DFT results

formula, space group, case, theory, remark, result
Co5Ag2Cu, P3m1, "Au on the Ag site (next to 6 Ag and 6 Co), 12.5% Au doping", DFT-r2SCAN, -, DOS within ~0.4 eV of E_F 0.647 states/eV per atom; spin polarisation near the Fermi level -56.28 %; net μ_spin per cell 36.08 μB; maximum local spin moment 1.972 μB
Ta3Mn, P4/mmm, "vanadium on the Ta site (13-fold site), 1 of 24 replaced", r²SCAN+SOC, -, DOS within ~0.4 eV of E_F 0.685 states/eV per atom
Ta3Nb2VC6, P3m1, "Ti on the Ta site (site 2 of 3), 1 of 12 replaced", DFT-HSE06, "doubtful: the cells may differ in a second way, such as a distortion that only some of them made, so their differences needn't come from the stated change", DOS within ~0.4 eV of E_F 0.273 states/eV per atom
NaZr3O6, Cm, -, DFT-r2SCAN, -, DOS within ~0.4 eV of E_F 0.334 states/eV per atom
LaCu2GaGe, P4/nmm, "Al substituting for Ga, 25% Al", DFT (LDA), -, DOS within ~0.4 eV of E_F 0.428 states/eV per atom
Ba2AuIn3Al4, P-4m2, "neutral N interstitial, 30-atom simulation cell", DFT-HSE06, -, DOS within ~0.4 eV of E_F 0.291 states/eV per atom
HfPd5Zn, P4/mmm, "neutral Hf vacancy, 28-atom simulation cell", DFT-HSE06, -, DOS within ~0.4 eV of E_F 0.362 states/eV per atom
Ti3GaC, C2/m, "Mg on the Ti site (next to 1 C), 1 of 18 replaced", r²SCAN+rVV10, -, DOS within ~0.4 eV of E_F 0.659 states/eV per atom
Fe2RuSn3, Imma, -, DFT-HSE06, -, DOS within ~0.4 eV of E_F 0.375 states/eV per atom; spin polarisation near the Fermi level -3.35 %; maximum local spin moment 2.971 μB
Y8SnSb3Te4, R-3m, "Lu on the Y site (next to 2 Sb, 1 Sn and 3 Te), 6.25% Lu doping", r²SCAN+rVV10, -, DOS within ~0.4 eV of E_F 0.321 states/eV per atom
Pd2Au3AgIn3, P-62m, "neutral antisite In on the Au sublattice, 27-atom simulation cell", DFT-r2SCAN, -, DOS within ~0.4 eV of E_F 0.314 states/eV per atom
Mg2FeCo3, R-3m, "Ni substituting for Co, 1 in 12", DFT-HSE06, doubtful: the cell isn't fully relaxed, DOS within ~0.4 eV of E_F 0.262 states/eV per atom; spin polarisation near the Fermi level 1.60 %; net μ_spin per cell 33.28 μB; maximum local spin moment 3.365 μB
Zr2Cu2GeSiSb2, P-4m2, "neutral antisite Cu on the Zr sublattice, 32-atom simulation cell", TASK, -, DOS within ~0.4 eV of E_F 0.272 states/eV per atom
Ba2AgB2O6, C2/m, "Ge on the B site, 1 of 6 replaced", DFT-HSE06, -, DOS within ~0.4 eV of E_F 0.005 states/eV per atom
Y5Rh2Pt, Fmmm, -, rev-vdW-DF2, -, DOS within ~0.4 eV of E_F 0.842 states/eV per atom
Zr2PdZn2, P4/mbm, -, DFT-r2SCAN, -, DOS within ~0.4 eV of E_F 0.714 states/eV per atom
MgY2ScC, P4/mmm, -, DFT-HSE06, -, DOS within ~0.4 eV of E_F 0.657 states/eV per atom
Sc4Pt3Ga, R-3m, -, DFT-HSE06, -, DOS within ~0.4 eV of E_F 0.431 states/eV per atom
CaYPt4In2, P-6m2, "neutral antisite In on the Y sublattice, 32-atom simulation cell", MS1, -, DOS within ~0.4 eV of E_F 0.430 states/eV per atom
Zr2Mo3Si4, P21/c, -, HSE03, -, DOS within ~0.4 eV of E_F 0.489 states/eV per atom
Fe5CoNi2, P1, close dopant pair, DFT-r2SCAN, -, DOS within ~0.4 eV of E_F 0.678 states/eV per atom; spin polarisation near the Fermi level -59.82 %; net μ_spin per cell 34.67 μB; maximum local spin moment 2.928 μB; E_int of the pair (< 0 for attraction) 0.133 eV
CoIr5Cu2Al6, Pm, -, DFT-r2SCAN, -, DOS within ~0.4 eV of E_F 0.560 states/eV per atom; spin polarisation near the Fermi level -14.35 %; maximum local spin moment 1.827 μB
Sr9YAg4Zn2, P1, close dopant pair, DFT-PBEsol, -, DOS within ~0.4 eV of E_F 0.876 states/eV per atom
La2MnIr3, R-3m, -, r²SCAN+rVV10, -, DOS within ~0.4 eV of E_F 0.643 states/eV per atom; spin polarisation near the Fermi level -6.43 %; maximum local spin moment 3.704 μB
Ti3Ta3Si4, C2, -, r²SCAN+rVV10, -, DOS within ~0.4 eV of E_F 0.338 states/eV per atom
Co2AuCu3Sn6, P312, "Ni on the Co site (next to 2 Cu and 6 Sn), 1 of 6 replaced", DFT-PBEsol, -, DOS within ~0.4 eV of E_F 0.502 states/eV per atom
Mg4LaZn, Pmma, "neutral Zn vacancy, 24-atom simulation cell", DFT-r2SCAN, -, DOS within ~0.4 eV of E_F 0.580 states/eV per atom
Mo7Cr, R-3m, -, DFT-HSE06, -, DOS within ~0.4 eV of E_F 0.482 states/eV per atom
La3LuNi4Sn2, Amm2, -, MS0, -, DOS within ~0.4 eV of E_F 0.669 states/eV per atom
MgTaRh2, P4/mmm, "Nb on the Ta site, 1 of 8 replaced", AM05, -, DOS within ~0.4 eV of E_F 0.621 states/eV per atom
Ir5Ge7, I4mm, -, rev-vdW-DF2, -, DOS within ~0.4 eV of E_F 0.390 states/eV per atom
Hf2AgCu, P4mm, "Ni substituting for Ag, 1 in 8", r²SCAN+rVV10, -, DOS within ~0.4 eV of E_F 0.502 states/eV per atom